Compound  Symmetry  Method  Remark  Result
Tl5Se2Br  No. 140  r²SCAN+rVV10 shifted to the HSE06 gap  -  computed onset above band gap 0.57 eV; onset of direct absorption at 10 per μm 1.85 eV; direct absorption at 589 nm 17 per μm; efficiency of an ideal solar cell 0.5 μm thick by direct absorption 9.9 %
GaCrMo  No. 107  r2SCAN  -  mean interband ε2 from 800 to 2500 nm 30
CuAu-I ordered GaInAs2  -  r²SCAN+rVV10  -  shear modulus 36.0 GPa; Young's modulus 91.5 GPa; Poisson ratio 0.27; density 5.50 g/cm³; hydrostatic bulk modulus 66.4 GPa; universal anisotropy index 0.54
AlRh2Y  No. 225  r2SCAN  -  unscreened plasma energy of free electrons 2.74 eV; lowest plasmon 15.15 eV; plasmonic quality −ε1/ε2 at 633 nm 0.50; sunlight absorbed by an opaque piece 42 %; daylight through a 10 nm film 42 %; mean interband ε2 from 800 to 2500 nm 49
ZnCrRhO4  Imma  r²SCAN+U  -  electron density of states mass 0.68 m_e; effective density of conduction states at 300 K 1.4e+19 per cm³; distance to the next conduction band of its spin 0.56 eV; hole mass 2.1 m_e; hole density of states mass 2.0 m_e; effective density of valence states at 300 K 7.3e+19 per cm³
Mn2NaCl5  No. 63  r²SCAN+U+rVV10  -  net moment 0.00 μB per atom
FeMn3V4  No. 47  r2SCAN  metallic, and in good metals electrons carry most of the heat  bulk over shear modulus 1.14; longitudinal sound speed 5.68 km/s; transverse sound speed 3.61 km/s; mean sound speed 3.97 km/s; Debye temperature 499 K; minimum lattice thermal conductivity 1.3 W/(m K)
CsKNbCl6  P-31c  r²SCAN+rVV10  -  energy above hull 92 meV/atom; cohesive energy 3.74 eV/atom; density 2.52 g/cm³
Ca2InSn2  P4/mbm  r2SCAN  -  wavelength (dip in reflectance) 690 nm; reflectance (dip in reflectance) 49 %
ZnCd2CaO4  No. 10  r2SCAN  -  r2SCAN gap without the coupling 1.20 eV
Ga2CuCa2  No. 12  r2SCAN  -  unscreened plasma energy of free electrons 3.17 eV; least unscreened plasma energy over polarisations 2.25 eV; lowest plasmon 12.44 eV; plasmonic quality −ε1/ε2 at 633 nm 0.44; sunlight absorbed by an opaque piece 39 %; daylight through a 10 nm film 31 %
C16H8Br6IS12  P-1  r²SCAN+rVV10  -  daylight through a 10 nm film 89 %; width of hyperbolic range 0.17 eV; mean interband ε2 from 800 to 2500 nm 1.4
Hg2Ag2BaO4  No. 125  r2SCAN  -  hole mass (in the ab plane) 2.5 m_e; hole mass (along c) 0.91 m_e
LaMg5Ga2  Immm  r2SCAN  -  electrons per atom (filled shells, Ga 4p) 3.5; band centre from the Fermi level (filled shells, Ga 4p) -2.08 eV
NbZrN  No. 129  r2SCAN  metallic, and in good metals electrons carry most of the heat  electronic thermal conductivity by Wiedemann Franz at 300 K 30 W/(m K); bulk over shear modulus 1.98; longitudinal sound speed 6.78 km/s; transverse sound speed 3.73 km/s; mean sound speed 4.15 km/s; Debye temperature 508 K; minimum lattice thermal conductivity 1.3 W/(m K)
CaSeO4·2H2O  No. 15  HSE06  -  computed band gap 6.42 eV